DFT results

* Al(CH3CH(CH2)CH3)F/IrAl(110) (Al/Ir termination): rev-vdW-DF2 nearest surface Ir distance from adsorbate Al 2.55 angstrom, shortest adsorbate-surface Al-Al bond length 2.72 angstrom, nearest surface Al distance from adsorbate F 1.92 angstrom, intramolecular Al–C bond length of the adsorbed species 1.97 angstrom, longest C-C bond length in the adsorbate 1.54 angstrom, intramolecular Al–F bond length of the adsorbed species 1.83 angstrom
* Al(NMe2)3 adsorbed on bare Ir(111), coverage 0.98 per nm², intact: rev-vdW-DF2 minimum Al-Ir distance between adsorbate Al and surface Ir 2.51 angstrom